Simulation summary

- MgSc5Pt4 (P4/mmm), neutral V_Mg, supercell size: 40 atoms, reference: pure elements: DFT (PBEsol) (remark: doubtful) defect formation energy 1.4 eV
- Sn4GeSSe9 (P1), neutral S interstitial, 30-atom cell, from the pure elements: HSE06+D3(BJ) (remark: doubtful: it includes the strain energy of another functional's geometry) defect formation energy 0.5 eV